Calculated properties

methylated a-SiO$_{2}$ (SiOCH model) with 2.8 Si-CH$_{3}$ and 1.4 OH per nm², bis(ethylcyclopentadienyl)ruthenium adsorbed on a full inhibitor layer of pivalic acid (bound by tBuCOOH + OH* → C5H9O2* + H2O; 0.7 per nm²), surface cell area 1.45 nm² | transition-state theory on ωB97M-V//r²SCAN+rVV10 (remark: not checked against measurements; one patch of a glass that a learned potential made; the slab may have a lower form; with estimated vibrations) | Arrhenius activation energy of molecular desorption (250 °C): 0.74 eV | log10 of the rate constant of molecular desorption in s⁻¹ (150 °C): 9.4 | log10 of the rate constant of molecular desorption in s⁻¹ (250 °C): 11.1 | log10 of the rate constant of molecular desorption in s⁻¹ (350 °C): 12.2
amorphous Si3N4 with 4.3 NH2 and 4.3 NH per nm², tricarbonyl(trimethylenemethane)ruthenium adsorbed on a full inhibitor layer of pivalic acid (bound by tBuCOOH + NH2* → C5H9O2* + NH3; 3.4 per nm²), less one molecule per cell,, 1.16 nm² cell | transition-state theory on r²SCAN+rVV10 (remark: not checked against measurements; one patch of a glass that a learned potential made; the slab has a lower form; with estimated vibrations) | Arrhenius activation energy of molecular desorption (250 °C): 0.61 eV | log10 of the prefactor of molecular desorption in s⁻¹ (250 °C): 17.6 | log10 of the rate constant of molecular desorption in s⁻¹ (150 °C): 10.3 | log10 of the rate constant of molecular desorption in s⁻¹ (250 °C): 11.7 | log10 of the rate constant of molecular desorption in s⁻¹ (350 °C): 12.6